| formula | symmetry | system | theory | remark | result | observed |
|---|---|---|---|---|---|---|
| Ba2LaTaO6 | R-3 | -2% biaxial strain in the (0001) plane | r2SCAN meta-GGA | without LO-TO splitting | maximum zone-center phonon frequency (no LO-TO splitting) 807 cm⁻¹ | - |
| SiGe | P-3m1 | -1.5% biaxial strain in the (0001) plane | M05 | - | theoretical E_g 1.64 eV | Si0.5Ge0.5 (alloy, amorphous): optical gap = 1.43 eV (film, hydrogenated a-Si,Ge:H, about 50 at.% Ge, magnetron sputtered, Tauc plot) |
| Ta2NbWC2 | P3m1 | - | MACE-MPA-0 (machine-learned potential) | - | V/N 13.6 Å3/atom | - |
| Cu3 Ni2 Zr1 | #191 | - | r2SCAN+rVV10 | - | formation enthalpy -0.18 eV per atom | - |
| Cd2 Cs1 P2 Rb1 | #99 | - | r2SCAN meta-GGA | - | directional harmonic mean hole mass ⟨1/m_h*⟩⁻¹ 0.524 m_0 | - |
| Au1 Cs5 I4 | #139 | - | PET-OMat-S (machine-learned potential) | - | formation enthalpy -1.40 eV per atom | - |
| CoNiAs | P4/nmm | - | HSE06 hybrid DFT | doubtful: the average over energy may be far from the value at the Fermi level itself, and can even change the other way | DOS near E_F (about ±0.4 eV) 0.220 states/eV per atom | - |
| Y3AsS2 | P-3m1 | - | r2SCAN meta-GGA | - | V/N 22.3 Å3/atom | - |
| Cs1 Mg1 N3 O6 | #146 | - | DFT (PBEsol) | - | bulk modulus 31 GPa | - |
| Mg2 O5 Zn3 | #119 | pressure: 1.5 GPa | r2SCAN meta-GGA | - | lattice thermal conductivity at room temperature, averaged over x, y and z 29.24 W m-1 K-1; κ_lat ⊥ c at room temperature 34.20 W m-1 K-1; orientation-averaged phonon thermal conductivity at room temperature for isotopically pure material 31.49 W m-1 K-1 | - |
| Y3AlN | Pm-3m | - | PET-OMAD-S (machine-learned potential) | - | wavenumber of the lowest-lying optical phonon at the Brillouin zone centre (negative if imaginary) 135.5 cm⁻¹ | - |
| Cs2 F5 Ni1 | #123 | -2.4% strain applied along the [001] axis | DFT (PBEsol) | - | highest zone-center phonon frequency of the computed cell 565.0 cm⁻¹; maximum site-projected spin moment 0.574 μB; E_strain 2.558 meV atom⁻¹; uniaxial tensile stress (negative in compression) -1.714 GPa | - |